Calculated properties

freestanding (111)-oriented Hf0.5Zr0.5O2 thin film 2 cation layers thick, cut from the ferroelectric orthorhombic Pca2_1 phase, polar axis c, Hf and Zr in alternate planes, with 4 H2O taken up on each face and 1 × (H⁺ taken off on the positive face and H⁺ added on the negative face) per 45 Å² cell | one-shot HSE06 on r²SCAN+rVV10 orbitals and geometries (remark: not checked against measurements; some molecules are loosely bound and turn easily; sensitive to the arrangement of H; the k-mesh can miss a band edge) | electron affinity (from the bulk band edge, polarization's negative face) 0.38 eV